DFT results

K2NiF4-type Ba2RuO4(101) slab, half a layer of O termination above Ba | DFT (r2SCAN) | surface energy 1.08 J/m2